First-principles data

When Zr(CH$_3$O)(CH$_3$)* on Si-terminated ZrSi$_2$(021) (c < a < b) is calculated with rev-vdW-DF2, the d(Zr_ads–Si_surf), shortest is 2.60 angstrom, the minimum Zr(ads)-Zr(surf) bond distance is 3.23 angstrom, the d(C_ads–Zr_surf), shortest is 2.71 angstrom, the intramolecular Zr–C bond length of the adsorbed species is 2.26 angstrom, the intramolecular Zr–O bond length of the adsorbed species is 1.92 angstrom and the intramolecular C–O bond length of the adsorbed species is 1.41 angstrom.